Simulation summary

Task: estimate the DFT-PBEsol result for a-Ru60Mo15N25 (prepared by the melt-quenching technique) (remark: a learned potential made the glass).
Answer: min. Mo–Mo NN distance 2.65 angstrom, minimum Mo–N nearest-neighbour separation 1.93 angstrom, minimum Mo–Ru nearest-neighbour separation 2.43 angstrom, min. N–N NN distance 2.44 angstrom, minimum N–Ru nearest-neighbour separation 1.89 angstrom and min. Ru–Ru NN distance 2.42 angstrom